crystal, symmetry, functional, density of states within about 0.2 eV of the Fermi level [states/eV per atom], mean Fermi velocity [10⁵ m/s], shear modulus (Hill average) [GPa], Young's modulus (Hill average) [GPa], Poisson's ratio (Hill average), longitudinal speed of sound in a polycrystal [km/s]
Pd₂W, Immm, HSEsol, 0.399, 6.737, 129.0, 336.9, 0.305, 5.491